Calculations on Mg4SeSTe2 (Aem2, no. 39) with optPBE-vdW yield a formation energy per atom of -1.2 eV per atom.
With DFT-HSE06, we obtain for Pb4CdS3Se2 (R3m, no. 160) (remark: doubtful: it includes the strain energy of another functional's geometry) a formation energy per atom of -0.6 eV per atom.
Calculations on titanium silicide (Ti2Si) (I4/mcm, no. 140) with DFT (LDA) (remark: doubtful: it includes the strain energy of another functional's geometry) yield a formation energy per atom of -0.7 eV per atom.
Calculations on intermetallic IrPt5Cu4 (P4/mmm, no. 123) with DFT (LDA) (remark: doubtful: it includes the strain energy of another functional's geometry) yield a formation energy per atom of -0.1 eV per atom.
With PET-OMat-S (machine-learned potential), we obtain for intermetallic V3Mo5 (P4/mmm, no. 123) a formation energy per atom of -0.1 eV per atom.
With DFT-HSE06, we obtain for tungsten vanadium phosphide (WV3P4) (Pm, no. 6) a formation energy per atom of -0.8 eV per atom.
Calculations on Pb3ZnSe2Te2 (R-3m) with DFT-r2SCAN yield a formation energy per atom of -0.5 eV per atom.
With DFT-r2SCAN, we obtain for intermetallic Ru3Co5 (Cmmm, no. 65) a formation energy per atom of 0.2 eV per atom.
Calculations on B3 TiC with DFT-r2SCAN yield a formation energy per atom of -0.4 eV per atom. As measured, TiC (Fm-3m) has a formation enthalpy of -184.5 kJ/mol (298.15 K).
With PBEsol+D3(BJ), we obtain for Al6NAs5 (R3, no. 146) (remark: doubtful: it includes the strain energy of another functional's geometry) a formation energy per atom of -0.4 eV per atom.
With MACE-MPA-0 (machine-learned potential), we obtain for intermetallic Cu4CoAl5 (P4/mmm, no. 123) a formation energy per atom of -0.3 eV per atom.
With PET-OMat-S (machine-learned potential), we obtain for intermetallic Al3NiRu (P3m1, no. 156) a formation energy per atom of -0.5 eV per atom.